DFT results

CaLaPt2Si4 (Amm2) / GGA-PBEsol / average DOS within approximately ±0.2 eV of the Fermi level: 0.389 states/eV per atom / G_Hill: 51.82 GPa / modulus of elasticity (Hill average): 135.5 GPa / VRH Poisson's ratio: 0.307 / longitudinal sound velocity v_l (polycrystalline): 4.975 km s⁻¹ / polycrystalline transverse sound velocity: 2.625 km s⁻¹
CrMn3Ni2 (Amm2), biaxially strained by +2.4% in the (001) plane / r²SCAN / average DOS within approximately ±0.2 eV of the Fermi level: 1.332 states/eV per atom / mean in-plane stress σ_∥ (positive = tensile): 9.927 GPa
ordered Al0.5Ga0.5 (R-3m), biaxially strained by -1.5% in the (0001) plane / OFR2 / average DOS within approximately ±0.2 eV of the Fermi level: 0.390 states/eV per atom / mean Fermi speed: 13.99 10⁵ m/s
TlBi2 (P6/mmm) / r²SCAN / average DOS within approximately ±0.2 eV of the Fermi level: 0.469 states/eV per atom / mean Fermi speed: 10.60 10⁵ m/s
Ni3Sn4 (C2/m) / r²SCAN / average DOS within approximately ±0.2 eV of the Fermi level: 0.397 states/eV per atom
RbGeO (I4/mmm) / r²SCAN / average DOS within approximately ±0.2 eV of the Fermi level: 0.177 states/eV per atom
MoRu4Cu (I422) / GGA-PBEsol / average DOS within approximately ±0.2 eV of the Fermi level: 1.261 states/eV per atom
AuSn4InSb4 (P2) / HSE / average DOS within approximately ±0.2 eV of the Fermi level: 0.426 states/eV per atom
Pd5Au2Cu (I4/mmm), uniaxially strained by +2.25% along [100] / WC / average DOS within approximately ±0.2 eV of the Fermi level: 1.105 states/eV per atom
AgInSn (C2/m), -1% uniaxial strain along [001] / LDA / average DOS within approximately ±0.2 eV of the Fermi level: 0.455 states/eV per atom
Mn4NiGa5 (P4/mmm) / GGA-PBEsol / average DOS within approximately ±0.2 eV of the Fermi level: 0.480 states/eV per atom / spin polarization around the Fermi energy: -27.00 % / largest on-site spin moment: 2.459 Bohr magnetons
Ti3Cu (Pm-3m), biaxially strained by -1% in the (110) plane / LDA / average DOS within approximately ±0.2 eV of the Fermi level: 1.614 states/eV per atom / mean Fermi speed: 1.731 10⁵ m/s / strain energy per atom: 0.476 meV per atom / mean in-plane stress σ_∥ (positive = tensile): -0.894 GPa